Simulation summary

PET-MAD, in a cluster expansion on structures that the potential relaxed and DFT didn't predicts that rhombohedral intermetallic PdAu3Be4 (R3) (pair: Au Pd) (remark: not scaled to DFT) has an antisite defect fraction x_AS(1000 K) from a DFT-scaled MLFF cluster expansion of 74.9 % and a DFT-scaled ordering energy (ML potential cluster expansion) of 2 meV/atom.